Simulation summary

When Ra2HCl2F [P4/nmm] is calculated with r2SCAN, the volume per atom is 26 A^3/atom.